DFT results

| Formula | System | Method | Remark | Energy of the saddle point relative to the starting site, without zero-point energy [eV] |
|---|---|---|---|---|
| outward migration of nitrogen at the Co/Si-terminated (100) surface of CoSi | the most weakly bound atom of an adsorbed layer of 5.1 N atoms/nm² (4 per cell), with the others left on the surface, from its most stable site 2.15 to 4.3 Å deep to that up to 2.15 Å deep | RPBE on rescaled rev-vdW-DF2 geometries | not checked against measurements; the saddle leads to a state with another adatom moved; not the effective barrier, as the route passes a lower minimum that would trap the atom | 0.87 |
| inward diffusive transport of N at the mixed Ni–Si termination of NiSi(010) | axes b < a < c, 1.7 N atoms/nm², from its most stable site up to 2.15 Å deep to that 2.15 to 4.3 Å deep | r2SCAN+rVV10 on rescaled rev-vdW-DF2 geometries | not checked against measurements; a host atom moved far off its site; metastable, as a structure with a displaced host atom lies lower; the saddle leads to a state with a displaced host atom; not the effective barrier, as the route passes a lower minimum that would trap the atom | 1.01 |
| inward transport of atomic oxygen at the silicon-terminated (111) facet of TiSi$_{2}$ in the C54 structure | axes a < b < c, the most weakly bound atom of an adsorbed layer of 4.4 O atoms/nm² (3 per cell), with the others left on the surface, from its most stable site up to 2.15 Å deep to that 2.15 to 4.3 Å deep | BEEF-vdW on rescaled rev-vdW-DF2 geometries | not checked against measurements; the clean surface is partly reconstructed; metastable, as a structure with a displaced host atom lies lower; not the effective barrier, as the route passes a lower minimum that would trap the atom | 1.39 |
| H diffusion toward the bulk at the Al-terminated Al$_{3}$Ta(110) surface | 1.4 H atoms/nm², from its most stable site up to 2.15 Å deep to that 2.15 to 5 Å deep | r2SCAN+rVV10 on rescaled rev-vdW-DF2 geometries | not checked against measurements; a lower minimum on the outer side makes the barrier from there higher; not the effective barrier, as the route passes a lower minimum that would trap the atom | 0.38 |
| outward oxygen transport at the (100)-oriented iridium surface | 1.7 O atoms/nm², from its most stable site 2.15 to 4.3 Å deep to that up to 2.15 Å deep | RPBE on rescaled rev-vdW-DF2 geometries | not checked against measurements; the real surface reconstructs, unlike this one; the saddle leads to a state with a displaced host atom; not the effective barrier, as the route passes a lower minimum that would trap the atom | 0.70 |
| outward diffusion of Si at the ferromagnetic Ni(100) surface | 1.8 Si atoms/nm², from its most stable site 2.15 to 4.3 Å deep to that on the surface | BEEF-vdW on rescaled rev-vdW-DF2 geometries | not checked against measurements; metastable, as a structure with a displaced host atom lies over 1 eV lower; the saddle leads to a state with a displaced host atom; not the effective barrier, as the route passes a lower minimum that would trap the atom | 0.12 |
| C out-diffusion at the N-terminated ε-TaN(10-11) surface | 1.2 C atoms/nm², from its most stable site 2.15 to 4.3 Å deep to that up to 2.15 Å deep | r2SCAN+rVV10 on rescaled rev-vdW-DF2 geometries | not checked against measurements; metastable, as a structure with a displaced host atom lies lower; the saddle leads to a state with a displaced host atom; not the effective barrier, as the route passes a lower minimum that would trap the atom | 0.08 |
| inward diffusion of N at the Si/Ti-terminated Ti5Si3(0001) surface | the most weakly bound atom of an adsorbed layer of 10.4 N atoms/nm² (5 per cell), with the others left on the surface, from its most stable site on the surface to that up to 2.15 Å deep | BEEF-vdW on rescaled rev-vdW-DF2 geometries | not checked against measurements; metastable, as a structure with one of the layer's atoms under the surface lies lower; the highest saddle may be that of a move along the surface; not the effective barrier, as the route passes a lower minimum that would trap the atom | 0.02 |
| O penetration into Cu(100) | the most weakly bound atom of an adsorbed layer of 5.1 O atoms/nm² (3 per cell), with the others left on the surface, from its most stable site up to 2.15 Å deep to that 2.15 to 4.3 Å deep | rev-vdW-DF2 | not checked against measurements; not the effective barrier, as the route passes a lower minimum that would trap the atom | 0.90 |
| Cl out-diffusion at the Si-terminated tetragonal WSi$_{2}$(112) surface | 1.2 Cl atoms/nm², from its most stable site 2.15 to 4.3 Å deep to that on the surface | RPBE on rescaled rev-vdW-DF2 geometries | not checked against measurements; metastable, as a structure with a displaced host atom lies lower; the saddle leads to a state with a displaced host atom; not the effective barrier, as the route passes a lower minimum that would trap the atom | 0.16 |
| outward diffusion of P at the Mo(110) surface | 1.8 P atoms/nm², from its most stable site up to 2.15 Å deep to that on the surface | rev-vdW-DF2 | not checked against measurements; metastable, as a structure with a displaced host atom lies over 1 eV lower; the saddle leads to a state with a displaced host atom; not the effective barrier, as the route passes a lower minimum that would trap the atom | 0.00 |
| H out-diffusion at Si-terminated TaSi$_{2}$(10-12) | the most weakly bound atom of an adsorbed layer of 9.8 H atoms/nm² (10 per cell), with the others left on the surface, from its most stable site 2.15 to 4.3 Å deep to that up to 2.15 Å deep | rev-vdW-DF2 | not checked against measurements; the saddle leads to a state with another adatom moved; not the effective barrier, as the route passes a lower minimum that would trap the atom | 0.58 |
| inward diffusion of F at the W(110) surface | the most weakly bound atom of an adsorbed layer of 10.5 F atoms/nm² (6 per cell), with the others left on the surface, from its most stable site up to 2.15 Å deep to that 2.15 to 4.3 Å deep | BEEF-vdW on rescaled rev-vdW-DF2 geometries | not checked against measurements; the saddle leads to a state with another adatom moved; not the effective barrier, as the route passes a lower minimum that would trap the atom | 1.83 |
| outward diffusion of P at the Si-terminated PtSi(011) surface | axes b < a < c, 1.3 P atoms/nm², from its most stable site 2.37 to 4.73 Å deep to that up to 2.37 Å deep | BEEF-vdW on rescaled rev-vdW-DF2 geometries | not checked against measurements; metastable, as a structure with a displaced host atom lies lower; the saddle leads to a state with a displaced host atom; not the effective barrier, as the route passes a lower minimum that would trap the atom | 1.11 |
| S out-diffusion at Al-terminated Al$_{3}$Ti(110) | 1.4 S atoms/nm², from its most stable site 2.15 to 5 Å deep to that on the surface | RPBE on rescaled rev-vdW-DF2 geometries | not checked against measurements; metastable, as a structure with a displaced host atom lies over 1 eV lower; the saddle leads to a state with a displaced host atom; not the effective barrier, as the route passes a lower minimum that would trap the atom | 0.85 |